Computed values

Formula  Symmetry  Case  Method  Slab thickness between the outermost nuclei [Å]  Shortest interatomic distance d$_{min}$ [Å]
monoclinic AcHO$_2$  P2$_1$/m  (100) surface, film 4.3 angstroms in thickness  HSE06 hybrid DFT  4.103  0.959
tetragonal Cs$_4$TeHI  I4mm  (100) surface, film 5.6 angstroms in thickness  DFT (PBEsol)  5.355  2.973